{"compound": "theta-alumina", "system": "Hf_Al-Mg_Al pair, charge +1, spin 1/2, on the Al site with 6 O at a mean 1.93 Å and the Al site with 6 O at a mean 1.93 Å, about C1 symmetry, nucleus: Al with 6 O at 1.87 to 1.96 Å, 1.96 Å from the atom with the most spin", "method": "DD-PBE0 on HSE06 geometries", "remark": "HSE06, which gave the structure, may spread the hole too far; the isotropic part lacks core polarization", "isotropic ²⁷Al hyperfine coupling a [MHz]": -15.9, "axial ²⁷Al hyperfine coupling b (A∥ = a + 2b) [MHz]": 1.18}
{"compound": "wurtzite aluminum nitride", "system": "Ca_Al-Si_Al pair, charge +1, spin 1/2, about C1 symmetry, nucleus: Al with 4 N at 1.86 to 1.90 Å, 1.9 Å from the atom with the most spin, the lower in isotropic coupling's size of 2 such", "method": "r²SCAN on HSE06 geometries", "remark": "the isotropic part lacks core polarization", "isotropic ²⁷Al hyperfine coupling a [MHz]": -25.9, "axial ²⁷Al hyperfine coupling b (A∥ = a + 2b) [MHz]": 0.53}